First-principles data

YSc3In2N6 [P3m1], neutral Sc-on-In antisite (site 1 of 2), 48-atom cell, from the pure elements by LDA (remark: doubtful: it includes the strain energy of another functional's geometry) => formation enthalpy -4.34 eV
tetragonal V2CsS2O [P4/mmm] by r²SCAN => density of electronic states g(E) within roughly 0.4 eV on either side of the Fermi level 0.301 states/eV per atom, maximum local spin moment 1.735 μB